{"formula": "unsupported 6-cation-layer (100) slab cleaved from ferroelectric o-ZrO2 (Pca21)", "case": "polar axis c, 1×2 cell, bare, doped with 2 Lu for Zr and 1 O vacancy per 51 Å² cell, dopants in the second cation layer", "xc": "r²SCAN+rVV10", "remark": "not checked against measurements; the doped film is only metastable", "mean effective coordination number of Lu": 5.75, "mean bond length of Lu [Å]": 2.176, "mean Bader charge of Lu [e]": 2.10, "shortest distance from Lu to Lu [Å]": 3.74, "shortest distance from Lu to O vacancy [Å]": 2.09, "mean change in the bond vectors far from the dopants [Å]": 0.02}